Calculated properties

When a bilayer of GaSe-type Ga2SSe (Se-Ga-Ga-S from the bottom) on SnS2 in AbC AbbA stacking (sites labeled bottom to top, uppercase for anions and lowercase for cations, strained to the same lattice parameter) is calculated with optB86b-vdW (remark: not checked against measurements), the electrostatic potential step (vacuum above minus below) is -147.7 mV, the interlayer shear mode of rigid layers is 17.4 cm-1 and the interlayer breathing mode of rigid layers is 29.0 cm-1.
When a bilayer of GaSe-type Ga2SeTe (Se-Ga-Ga-Te from the bottom) midway between AbbA BaaB and AbbA CbbC stacking (bottom-up stacking notation, uppercase anions) is calculated with HSE06-D3(BJ) on r2SCAN+rVV10 geometries (remark: not checked against measurements), the electrostatic potential step (vacuum above minus below) is 665.4 mV.
When the ZrSSe/HfSe2 heterobilayer (ZrSSe on top, ordered Se-Zr-S from the bottom) at the midpoint between the AbC AcB and AbC BaC stackings (sites labeled bottom to top, uppercase for anions and lowercase for cations, strained to the same lattice parameter) is calculated with optB86b-vdW (remark: not checked against measurements), the electrostatic potential step (vacuum above minus below) is -0.2 mV.
We ran HSE06-D3(BJ) on r2SCAN+rVV10 geometries on HfSSe on ZrS2 with the S plane at the interface (S-Hf-Se upward), AbC CbA stacking (sites labeled bottom to top, uppercase for anions and lowercase for cations, strained to the same lattice parameter) (remark: not checked against measurements) and found that its electrostatic potential step (vacuum above minus below) is -19.8 mV.